## RbIrS2 (P-3m1)
DFT (PBEsol) results
average volume per atom: 21 Å³ per atom

## Ta3MoC4 (Pmmm)
r2SCAN+SOC results
average volume per atom: 11 Å³ per atom

## In3GaSbAs3 (Amm2)
PET-OMat-S (machine-learned potential) results
E_f: -0.2 eV atom⁻¹

## Rb2Cd2SnTe4 (C2/m), lattice fixed to that of Cs2Cd2SnTe4
DFT (r2SCAN) results
orientationally averaged electronic relative permittivity εr,∞: 6.857
isotropically averaged refractive index n(λ → ∞): 2.619

## In4Al3As2Bi5 (R3m)
OFR2 results
computed band gap: 0.0 eV

## ScLu2AlO6 (C2/m)
DFT-LDA results
remark: doubtful: it includes the strain energy of another functional's geometry
E_f: -3.7 eV atom⁻¹

## VAlO2 (R-3m)
DFT (PBEsol) results
computed band gap: 0.0 eV

## Mg4ZnS4Te (I-4)
SevenNet-l3i5 (machine-learned potential) results
G_Hill: 18.83 GPa
modulus of elasticity (Hill average): 50.34 GPa
second-order elastic constant C11: 72.77 GPa
second-order elastic constant C12: 38.34 GPa
second-order elastic constant C13: 43.65 GPa
second-order elastic constant C33: 66.58 GPa